Computed values

Within HSEsol, CdMg<sub>3</sub>CaTe<sub>5</sub> [P1] is found to have a formation energy of -1.0 eV per atom. S<sub>4</sub>F<sub>5</sub>N<sub>3</sub> [P1] was studied in r2SCAN+D4, where its formation energy equals -0.5 eV per atom. InZrCo<sub>2</sub> [Fm-3m] was studied in DFT-PBEsol, where its formation energy equals -0.3 eV per atom. Within DFT-r2SCAN, Eu<sub>2</sub>SeF<sub>2</sub> [I4/mmm] is found to have a formation energy of -3.3 eV per atom. Within DFT-r2SCAN, HfFeKTe<sub>4</sub> [Cm] is found to have a formation energy of -0.7 eV per atom. BeCO3 [Pma2] was studied in PBE0, where its formation energy equals -2.0 eV per atom. In experiments on BeCO3 (phase not stated), the formation enthalpy is -234.6 kcal/mol (298 K). Zr<sub>2</sub>Fr<sub>5</sub>Br<sub>2</sub>F<sub>11</sub> [C2/m] was studied in DFT-r2SCAN, where its formation energy equals -3.3 eV per atom. IrMo<sub>2</sub>B<sub>2</sub> [Pnnm] (treated as non-magnetic) was studied in DFT-r2SCAN, where its formation energy equals -0.4 eV per atom. Within HSEsol, Al<sub>2</sub>NaKS<sub>4</sub> [C2] is found to have a formation energy of -1.4 eV per atom. Within r2SCAN+U+rVV10, InFeZnO<sub>4</sub> [P2/m] is found to have a formation energy of -1.8 eV per atom. Be<sub>2</sub>SrAs<sub>2</sub> [P-3m1] was studied in DFT-PBE, where its formation energy equals -0.6 eV per atom. Within DFT-r2SCAN, SnZnY [P3m1] is found to have a formation energy of -0.6 eV per atom. Within r2SCAN+rVV10, Ag2SrSiS4 [I-42m] is found to have a formation energy of -1.0 eV per atom. Within DFT-r2SCAN, Li4Ca3O2(BO3)2 [C2/m] is found to have a formation energy of -2.7 eV per atom. Within r2SCAN+rVV10, Zr<sub>5</sub>BSb<sub>3</sub> [P6<sub>3</sub>/mcm] is found to have a formation energy of -0.9 eV per atom. AuLaSb [P6<sub>3</sub>/mmc] was studied in DFT-r2SCAN, where its formation energy equals -1.1 eV per atom.